Calculated properties

Compound & Symmetry & Case & measured & Functional & Remark & Result \\
\hline
rock-salt YS & Fm-3m & - & - & HSEsol & - & enthalpy of formation -2.27 eV/atom \\
tugarinovite (MoO$_2$) & - & - & a = 4.86, c = 2.79 Å (distorted rutile, rutile-type tetragonal cell of distorted structure, on the paper's own axes) & HSEsol & - & lattice parameter along the a axis 5.485 Å; lattice parameter b 4.830 Å; c-axis length 5.584 Å; lattice parameter β 120.04 degrees \\
PrAs & Fm-3m & - & formation enthalpy = -1.59 eV/atom (NaCl structure) & PBEsol & - & enthalpy of formation -1.50 eV/atom \\
tetragonal Mn$_7$SiO$_{12}$ & I4$_1$/acd, no. 142 & - & - & vdW-DF3-opt2 & in its own antiferromagnetic order & magnetic moment 0.00 μ_B/atom \\
tetragonal LaCuOSe & P4/nmm, no. 129 & on the r2SCAN structure & band gap = 2.82 eV (tetragonal, direct) & LC-ωPBE & - & calculated minimum direct band gap 7.34 eV \\
α-Hf & - & - & a = 3.2, c = 5.08 Å (hcp) & r2SCAN & - & lattice parameter along the a axis 3.194 Å; c-axis length 5.039 Å \\
zinc-blende GaP & F-43m & on the r2SCAN structure & smallest direct gap = 2.76 eV (300 K) & HISS & - & calculated minimum direct band gap 3.27 eV \\
alunite (KAl$_3$(SO$_4$)$_2$(OH)$_6$) & - & - & - & BEEF-vdW & - & isotropic modulus of rigidity 42.0 GPa; Young's modulus (isotropic average) 98.2 GPa; isotropic Poisson's ratio 0.169; C$_{11}$ 163 GPa; C$_{12}$ 41.3 GPa; C$_{13}$ 17.2 GPa \\